Simulation summary

CoNi (space group R-3m), (0001) surface, 8.0 Å film by r²SCAN+rVV10 -> electron work function 4.87 eV
Ca2Cu4SiGe (space group P-3m1), (10-10) surface, 10.6 Å film by PBEsol -> electron work function 3.33 eV
tetragonal ScZrTe(101) (space group No. 129), 10.9 Å thick by r²SCAN+SOC -> electron work function 3.16 eV
Fe2CoNi3 (space group Cmmm), (010) surface, 20.9 Å film by WC -> electron work function 4.35 eV
In3GaSe3S, Sn dopant on a Ga site (Sn_Ga) in a sheet, substituted fraction x = 1/4 by r2SCAN (remark: doubtful) -> electron work function 4.66 eV
monoclinic Mg2Ir3Zn6(100) (space group No. 12), 8.6 Å thick by r2SCAN -> electron work function 4.01 eV
monoclinic Ni3Cu7(100) (space group No. 12), 12.4 Å thick by LDA -> electron work function 4.47 eV
tetragonal Zr4RhGa(100) (space group No. 97), 9.9 Å thick by HSE06 -> electron work function 3.32 eV
LaAuIn, film, in (001) orientation,, around 12 Å in thickness, indices relative to the ordered structure's axes, outermost La exchanged for Sr by HISS+SOC -> electron work function 2.77 eV
orthorhombic MoNiP(110) (space group No. 62), 9.2 Å thick by HSEsol -> electron work function 4.58 eV
rhombohedral Nb2V3Mo2(10-11) (space group No. 166), 11.2 Å thick by MVS -> electron work function 3.72 eV
CoCu (space group R-3m), (11-20) surface, 7.4 Å film by r²SCAN+rVV10 -> electron work function 4.53 eV